Calculated properties

[r2SCAN] amorphous oxide of In and Zn in the atomic ratio 1:5, Zn atom (bonded to 4 O; 2.84 Å from the defect) at interstitial H (charge -1; as a hydroxyl; nearest metals Zn at 2.3 Å, Zn at 2.5 Å, Zn at 2.5 Å, Zn at 2.5 Å and In at 2.8 Å) (remark: not checked against measurements; a learned potential made the glass; it may ionize in a larger cell; metals trap two of the electrons, and in HSE06 such forms are almost never as stable as charge +1; includes a lasting rearrangement of the glass; without the cell's charged background, about 0.2 eV higher per unit of positive charge; with the core hole its sign may differ): initial-state ΔBE(Zn 1s) vs. the Zn mean in the defect-free film = 0.02 eV, defect-induced initial-state shift in the Zn 1s binding energy of the same atom = -0.09 eV